Computed values

* ReInO4F2 in P-1: HSE06 computed minimum vertical gap between the valence and conduction bands 4.93 eV